First-principles data

| compound | symmetry | case | method | remark | result | expt. |
|---|---|---|---|---|---|---|
| tetragonal lead titanate | - | shear strain of +1.5% between the [001] and [100] directions | DD-RSH-CAM | doubtful: differences from other cells or methods may come from unequal k-meshes, smearings or other settings | theoretical band gap 3.85 eV | - |
| In4GaAsSb4 | Imm2 | -2.4% biaxial strain in the (001) plane | hybrid DFT (HSE06) | - | theoretical band gap 0.23 eV | - |
| SnHfS4 | P-3m1 | ε_biax = +1% in the (0001) plane | LDA (VWN) | - | theoretical smallest direct gap 1.573 eV | - |
| HgZnCu4Cd2Ba2 | C222 | - | hybrid DFT (HSE06) | - | theoretical band gap 0.00 eV | - |
| rhombohedral indium monoselenide | - | uniaxial [1-100] strain of +3% | r2SCAN+rVV10 | - | theoretical smallest direct gap 0.557 eV | unstrained InSe (rhombohedral, R3m): smallest direct gap = 1.35 eV |
| barium aluminum niobate | Fm-3m | uniaxial [111] strain of +3% | DFT-PBEsol | - | energy relative to the unstrained cell 10.31 meV/atom; uniaxial stress, positive in tension 8.697 GPa | - |
| SC16 gallium arsenide | - | ε_biax = +1.5% in the (111) plane | hybrid DFT (HSE06) | - | theoretical band gap 0.00 eV | unstrained GaAs (cubic, F-43m): band gap = 1.4 eV (298 K) |
| WCd2MgO6 | R3 | shear strain of +4.5% between the [0001] and [11-20] directions | DFT (r2SCAN) | doubtful: two programs disagree under PBEsol | longest distance from Mg to its first shell of neighbours 2.179 Å | - |
| Tl2PdF6 | Fm-3m | -2.25% [110] uniaxial strain, lateral dimensions fixed | HSE03 | - | theoretical smallest direct gap 2.592 eV | - |
| Al2Ga3As4Sb | Imm2 | - | SOGGA11 | - | hole mass (harmonic mean over directions) 0.153 m_e | - |
| SrBa2SO6 | Fm-3m | - | PET-OMAD-S (machine-learned potential) | - | shear modulus (Hill average) 64.32 GPa; Young's modulus (Hill average) 163.6 GPa; Poisson's ratio (Hill average) 0.272; longitudinal speed of sound in a polycrystal 5.833 km/s; transverse speed of sound in a polycrystal 3.264 km/s; elastic Debye temperature 454.4 K | - |
| Ir2Ni | P-3m1 | - | r2SCAN+rVV10 | - | density of states within about 0.2 eV of the Fermi level 1.083 states/eV per atom; mean Fermi velocity 4.480 10⁵ m/s; spin polarisation near the Fermi level -23.20 %; largest spin moment on one atom 0.529 μB | - |
| Na2LiWO3F3 | R3 | - | r2SCAN+D3(BJ) | - | energy of formation -2.76 eV/atom | - |
| Ga2InFe6Ti3 | Immm | - | PET-OMat-S (machine-learned potential) | - | bulk modulus 150 GPa | - |
| CsPN2 | Fd-3m | - | DFT (LDA) | - | volume 13.5 Å³/atom | - |
| GaCu2BTe4 | I-4 | uniaxial [100] strain of -1% | DFT-PBEsol | doubtful | mean electronic relative permittivity 13.24; long-wavelength refractive index (mean over directions) 3.639 | - |
| Ni2GeO4 | Fd-3m | at 4 GPa | DFT (r2SCAN) | - | theoretical band gap 2.25 eV | - |
| Pt4Pd6LiCu | I4/mmm | - | DFT-PBEsol | - | density of states within about 0.4 eV of the Fermi level 1.270 states/eV per atom; shear modulus (Hill average) 64.10 GPa; Young's modulus (Hill average) 173.3 GPa; highest zone-centre vibration of the computed cell 427.1 cm⁻¹; energy of mixing from Pt2Pd3Cu and Pt2Pd3Li in the P4/mmm structure -10.20 meV/atom; Poisson's ratio (Hill average) 0.352 | - |
| Ga2In2As3Sb | Amm2 | - | OFR2 | - | volume 26.6 Å³/atom | - |
| InNi5Te | P4/mmm | - | DFT (r2SCAN) | - | energy of formation -0.02 eV/atom | - |
| Sn4HgCd3S4 | Cm | +2% [001] uniaxial strain, lateral dimensions fixed | DFT-PBEsol | - | mean distance to the nearest neighbour 2.682 Å; shortest distance from Cd to its first shell of neighbours 2.733 Å; longest distance from Cd to its first shell of neighbours 3.493 Å | - |
| 9R-BaRuO3 | R-3m | +0.8% uniaxial strain along [0001] | HSE12s+SOC | - | energy relative to the unstrained cell 0.593 meV/atom; uniaxial stress, positive in tension 1.775 GPa | - |
| Sn3Se2I2 | C2/m | at the lattice parameters of Sn3S2I2 | rVV10 | - | lowest optical phonon at the zone centre (negative if imaginary) 42.99 cm⁻¹ | - |
| Y2Cl2IBr3 | P1 | - | HSE06+D3 | - | density 3.428 g/cm³; mean distance to the nearest neighbour 2.744 Å; lattice constant a 7.125 Å; lattice constant b 6.996 Å; lattice constant c 7.147 Å; mean distance from Br to its 2 nearest neighbours 2.797 Å | - |
| Al4ScAs5 | I-4 | at the lattice parameters of GaAl4As5 | DFT-PBEsol | without LO-TO splitting | top optical phonon 358 cm-1 | - |
| TiV2MoO6 | R3 | +2.4% biaxial strain in the (11-20) plane | LDA+U | - | largest spin moment on one atom 1.981 μB | - |
| aluminum monotelluride | R3m | under 3 GPa pressure | rev-vdW-DF2 | - | volume 28.6 Å³/atom | - |
| ZnMg3Ge2O8 | Cm | - | DFT (r2SCAN) | - | energy of formation -2.24 eV/atom | - |
| Ag2SrP4 | I4/mmm | - | DFT (r2SCAN) | - | energy of formation -0.26 eV/atom | - |
| Ga3La2Ca | P4/mmm | uniaxial [001] strain of +1.2% | BEEF-vdW | - | volume 26.7 Å³/atom | - |
| HfSi3C4 | P-4m2 | at the lattice parameters of TiSi3C4 | SCAN | - | theoretical smallest direct gap 1.155 eV | - |
| Zn3S2Se | R3m | ε_biax = +4.5% in the (0001) plane | SevenNet-l3i5+D3(BJ) (machine-learned potential) | - | energy relative to the unstrained cell 32.12 meV/atom; mean in-plane stress, positive in tension 5.214 GPa | - |